At the r²SCAN+rVV10 level, perovskite SrZrO3 with 2 La for Sr and 1 Sr vacancy in 8 formula units (lowest arrangement found, stress-free, space group Pm) (remark: not checked against measurements) shows an avg. bond distance for La of 2.588 Å, a shortest La bond length of 2.434 Å, an effective co-ordination number of lanthanum of 8.2, a Δr_max(La) from the ideal site of 0.24 Å, an avg. bond distance for Sr of 2.659 Å and a shortest Sr bond length of 2.474 Å.